Task: estimate the DFT-r2SCAN result for SrPtGa3 in I4mm.
Answer: ε1 at 633 nm -17 and ε″(633 nm) 19

Task: estimate the DFT-r2SCAN result for Ti3Ir in Immm.
Answer: ε1 at 633 nm -0.89 and ε″(633 nm) 29